Calculated properties

a-In-Ga-O (cation ratio In:Ga = 2:1), O atom (bonded to 1 In and 2 Ga at 1.86 to 2.10 Å), non-defective cell, melt-quench realization 7
functional: r2SCAN with semicore states
remark: such values missed their lab check; a learned potential made the glass
quadrupole coupling C_Q of ¹⁷O: 4.38 MHz

amorphous In-Zn oxide (In:Zn = 1:5), Zn atom (bonded to 4 O; 2.64 Å from the defect) at interstitial H (charge -1; as a hydroxyl; nearest metals Zn at 2.4 Å, Zn at 2.4 Å, Zn at 2.5 Å, Zn at 2.6 Å and Zn at 2.6 Å)
functional: HSE06 on r2SCAN geometries
remark: such values missed their lab check; a learned potential made the glass; it may ionize in a larger cell; metals trap two of the electrons, and in HSE06 such forms are almost never as stable as charge +1; includes a lasting rearrangement of the glass; the sign means little, as η is near 1
quadrupole coupling C_Q of ⁶⁷Zn: 21.7 MHz

reaction Rh(CH2CHCH2)(CO)2* → Rh(CH2CHCH2)(CO)* + CO* on the Al/Rh termination of RhAl(110) precovered by H at 7.9 per nm², periodic surface cell of 1.01 square nanometres
functional: harmonic transition-state theory on optB88-vdW//rev-vdW-DF2
remark: the same calculation in rev-vdW-DF2 missed its lab check on clean surfaces' barriers; may be too fast, as any rise to the separated fragments isn't counted
log10 of the forward rate constant in s⁻¹ (200 °C): 8.6
log10 of the forward rate constant in s⁻¹ (300 °C): 9.3
log10 of the forward rate constant in s⁻¹ (400 °C): 9.9
log10 of the reaction probability per collision from the gas (300 °C, if the layer doesn't block it): 0.0

Ni(PF3)4 on Ni/Si-terminated NiSi(111) with 7.8 preadsorbed Ni atoms/nm², periodic surface cell of 1.54 square nanometres
functional: RPBE//rev-vdW-DF2
remark: the same calculation in rev-vdW-DF2 missed its lab check on clean surfaces; an adsorbed state may be short-lived; it binds differently on the clean surface
change in adsorption energy from the clean surface (positive if weaker): 0.62 eV

amorphous Ga-Zn oxide (Ga:Zn = 1:2), Zn atom (bonded to 5 O; 3.87 Å from the defect) at an O vacancy (charge +2; the missing O was bonded to 1 Ga and 3 Zn; nearest metals Zn at 2.1 Å, Zn at 2.3 Å, Zn at 2.5 Å, Ga at 3.1 Å and Zn at 3.3 Å)
functional: r2SCAN
remark: not checked against measurements; a learned potential made the glass; includes a lasting rearrangement of the glass; without the cell's charged background, about 0.2 eV higher per unit of positive charge; with the core hole its sign may differ
initial-state Zn 1s binding-energy shift (relative to its element's mean in the defect-free film): 0.43 eV
initial-state Zn 1s binding-energy shift (relative to the same atom without the defect): 0.34 eV

bare MgO(100), ligand transfer O* + WOF4 → O-WOF3* + F*, which hands F to a top Mg atom (originally bonded to 5 O), 1.41 nm² cell
functional: r2SCAN+rVV10
remark: the saddle may be that of another motion
Bader charge of the reacting Mg atom at the transition state: 1.76 e
Bader charge of the reacting O atom at the transition state: -1.35 e
Bader charge of the reacting W atom at the transition state: 3.12 e
Bader charge of the reacting F atom at the transition state: -0.91 e

insertion reaction TiCl4 + SiHCl → Ti(SiHCl2)Cl3 in the gas phase
functional: ωB97X-D3(BJ)
Hirshfeld charge on the Ti in the product: 0.35 e
Hirshfeld charge on the Si in the product: 0.22 e

gaseous P(SiH3)2, name: bis(silyl)phosphorus
functional: binary-encounter-Bethe (BEB) theory on G0W0 levels//ωB97X-D3(BJ)
remark: this method missed its lab check
peak total electron-impact ionization cross section: 13.5 Å²

bimolecular gas-phase exchange reaction SiH3N(CH3)2 + In(CH3)3 → SiH2(CH3)(N(CH3)2) + InH(CH3)2
functional: PW6B95-D3(BJ)//ωB97X-D3(BJ)
remark: not checked against measurements
reaction enthalpy at 298 K: -26.3 kJ/mol

Ge, substitutional boron neighboring substitutional bismuth (B(Ge)–Bi(Ge)), at the measured lattice, charge 0, atom: Bi with 1 B at 2.41 Å and 3 Ge at 2.70 Å, part of the defect
functional: r2SCAN
Bader charge of Bi (ground state): 0.14 e

(100) LiF surface, ligand transfer F* + CF3COOH → CF3COO* + HF, which hands CF3COO to a top Li atom (originally bonded to 5 F), in-plane supercell area: 1.18 nm2
functional: HSE06-D3(BJ)//r2SCAN+rVV10
remark: not checked against measurements; the ligand ends on another atom
reaction energy (from the separated reactants to the separated products): 0.19 eV

GaN, substitutional germanium impurity at the gallium site neighboring a substitutional lithium impurity at the gallium site (Ge(Ga)–Li(Ga)), charge 0, spin 1/2, about Cs symmetry, nucleus: Ga with 4 N at 1.93 to 1.96 Å, 1.94 Å from the atom with the most spin, mean of 2 alike
functional: HSE06
remark: the isotropic part lacks core polarization
principal ⁶⁹Ga hyperfine value (smallest in size): -93.2 MHz
principal ⁶⁹Ga hyperfine value (middle in size): -94.1 MHz
principal ⁶⁹Ga hyperfine value (largest in size): -94.7 MHz

Hf(NH2)(HF)F2 on Hf/N-terminated HfN(100)
functional: RPBE//rev-vdW-DF2
remark: the same calculation in rev-vdW-DF2 missed its lab check; some starts fell apart, so it may be short-lived
formation energy (against Hf(s), HF(g), NH3(g) and H2(g)): -4.78 eV

Si0.5Ge0.5(100) surface with OH on the dimer Si and H on the dimer Ge, in a zigzag pattern along each row, band of the Si-O stretch of O bonded to Hf and Si (mixed with the symmetric N-C stretch of CH3 bonded to N; Hf-O stretch of O bonded to Hf and Si; one mode per cell) at the reacting site after the step O-H* + Hf(NMe2)4 → O-Hf(NMe2)3* + HNMe2, slab model with a cell area of 1.2 nm²
functional: PBEsol
remark: one random arrangement of the alloy; the product may have lower forms
mean length of the stretching bonds: 1.633 Å

Al2Cu [I4/mcm], Mn_Cu-C_i pair, θ phase, supercell of 96 sites, pair separation 5.69 Å, no common host neighbour, C coordinated by 4 Al
functional: RPBE on rescaled r2SCAN geometries
remark: not checked against measurements; the functionals find different magnetic states; may not be converged with the k-mesh
binding energy (positive if they attract): -0.015 eV

rupture of the Si–O bond of Si(OSiH3)3-OH (a molecular model of SiO2) on water attack assisted by 1,2-diaminoethane in aqueous medium, associative pathway, 3 additional explicit waters, etchant concentration 1 mol/L
functional: r2SCAN-D4/SMD//B3LYP-D4
remark: this method missed its lab check
Gibbs energy of the reactant complex relative to the separated reactants (25 °C): -12.8 kJ/mol
Gibbs energy of the first transition state relative to the separated reactants (Si-O forms and H transfer, 25 °C): 40.3 kJ/mol
Gibbs energy of the first intermediate relative to the separated reactants (adduct, 25 °C): 32.0 kJ/mol
Gibbs energy of the second intermediate relative to the separated reactants (adduct, 25 °C): 16.7 kJ/mol
Gibbs energy of the third transition state relative to the separated reactants (H transfer, 25 °C): 32.1 kJ/mol
Gibbs energy of the third intermediate relative to the separated reactants (adduct, 25 °C): 31.3 kJ/mol